Calculated properties

With r2SCAN+rVV10 shifted to the HSE06 gap, we obtain for Np2K3RbTe6 (C2/m) a theoretical absorption threshold measured from the band-gap energy of 0.15 eV, a direct absorption onset at α = 10 μm⁻¹ of 1.84 eV, a direct optical absorption coefficient α at λ = 589 nm of 13 per μm and an ideal solar cell efficiency η (thickness L = 0.5 μm, direct absorption) of 27.6 %.